Calculated properties

Formula & Case & Theory & Remark & Result \\
\hline
3-atom Au cluster on the Co(0001) surface & most stable 3D or vertical isomer & RPBE & - & minimum intra-cluster Au-Au bond length 2.69 Å; nearest-neighbor distance to a surface Co atom 2.56 Å; total Bader charge of the cluster -0.67 e; total Hirshfeld spin moment of the cluster 0.2 μ_B; E_adh (vs. isolated cluster at its as-adsorbed geometry, positive if bound) 4.23 eV \\
Au3 cluster adsorbed on the bare (100) surface of distorted cubic TaN & energetically preferred flat adsorption geometry & PBEsol & a soft, vacancy-free slab, unlike the real crystal & minimum intra-cluster Au-Au bond length 2.80 Å; nearest-neighbor distance to a surface Ta atom 2.62 Å; total Bader charge of the cluster -1.31 e; total Hirshfeld spin moment of the cluster 0.0 μ_B; E_adh (vs. isolated cluster at its as-adsorbed geometry, positive if bound) 6.07 eV \\
a 2-atom Au cluster on Ag(111) & lowest heaped or upright form & r²SCAN+rVV10 & - & minimum intra-cluster Au-Au bond length 2.52 Å; nearest-neighbor distance to a surface Ag atom 2.70 Å; total Bader charge of the cluster -0.39 e; total Hirshfeld spin moment of the cluster 0.0 μ_B; E_adh (vs. isolated cluster at its as-adsorbed geometry, positive if bound) 2.50 eV \\
Au_4 cluster on 1L-WS₂ & most stable 3D or vertical isomer & r²SCAN+rVV10 & - & minimum intra-cluster Au-Au bond length 2.52 Å; nearest-neighbor distance to a surface S atom 2.26 Å; total Bader charge of the cluster -0.11 e; total Hirshfeld spin moment of the cluster 0.0 μ_B; E_adh (vs. isolated cluster at its as-adsorbed geometry, positive if bound) 2.59 eV \\
cluster of 2 Au atoms on the clean Ti termination of TiN(111) & energetically preferred flat adsorption geometry & PBEsol & the program warned about an electronic state; the slab's magnetism may be an artefact & minimum intra-cluster Au-Au bond length 2.93 Å; nearest-neighbor distance to a surface Ti atom 2.64 Å; total Bader charge of the cluster -1.63 e; total Hirshfeld spin moment of the cluster 0.2 μ_B; E_adh (vs. isolated cluster at its as-adsorbed geometry, positive if bound) 7.20 eV \\
3-atom Au cluster on the W(110) surface & energetically preferred flat adsorption geometry & r²SCAN+rVV10 & - & minimum intra-cluster Au-Au bond length 2.94 Å; nearest-neighbor distance to a surface W atom 2.66 Å; total Bader charge of the cluster -1.51 e; total Hirshfeld spin moment of the cluster 0.0 μ_B; E_adh (vs. isolated cluster at its as-adsorbed geometry, positive if bound) 9.53 eV \\
Au_5/(2×2)-O/Ru(0001) (θ_O = 0.25 ML, O at hcp sites) & most stable 3D or vertical isomer & r²SCAN+rVV10 & the slab's magnetism may be an artefact & minimum intra-cluster Au-Au bond length 2.69 Å; nearest-neighbor distance to a surface Ru atom 2.67 Å; total Bader charge of the cluster -0.53 e; total Hirshfeld spin moment of the cluster 0.0 μ_B; E_adh (vs. isolated cluster at its as-adsorbed geometry, positive if bound) 8.86 eV \\
Au_4 cluster on the clean TiC(100) surface & most stable 3D or vertical isomer & r²SCAN+rVV10 & - & minimum intra-cluster Au-Au bond length 2.68 Å; nearest-neighbor distance to a surface C atom 2.05 Å; total Bader charge of the cluster -0.43 e; total Hirshfeld spin moment of the cluster 0.0 μ_B; E_adh (vs. isolated cluster at its as-adsorbed geometry, positive if bound) 6.79 eV \\